Calculations on a perovskite SrHfO3 supercell of 8 formula units with 1 Hf replaced by In and another 1 by Nb (lowest in energy of the arrangements tried, relaxed to σ_ij = 0, P-1 space group) with r²SCAN+rVV10 (remark: not checked against measurements) yield an effective number of nearest neighbors around Hf of 6, a max. Hf displacement from ideal site of 0.00 Å, an average Nb bond length of 1.994 Å, a shortest Nb bond length of 1.951 Å, an effective number of nearest neighbors around Nb of 5.9 and a max. Nb displacement from ideal site of 0.00 Å.